Simulation summary

- Ca4Pt2Pd (space group R-3m, no. 166): PET-OMat-S (machine-learned potential) C44 25.09 GPa, VRH Poisson's ratio 0.317, longitudinal sound speed in the polycrystalline material 3.578 km s⁻¹, S-wave velocity of the polycrystalline material 1.851 km s⁻¹, elastic-constant Debye temperature TD 212.5 K
- CaAu2Ge2 (space group I4/mmm, no. 139), Sb substituting for Ge, substituted fraction x = 1/10: DFT (r2SCAN) unit-cell parameter a 4.471 angstrom, c 10.48 angstrom, average bond length at the dopant site (5 nearest neighbors) 2.833 angstrom, ΔV/V (per-atom volumes) 2.441 %
- arsenic pentasulfide (space group C2/c, no. 15): r2SCAN+D3(BJ) unit-cell parameter a 14.24 angstrom, unit-cell edge length b 8.634 angstrom, c 6.197 angstrom
- Cd4SnSe5 (space group I4/mmm), (100) surface, 6.0 Å film: DFT (r2SCAN) work function Φ 4.60 eV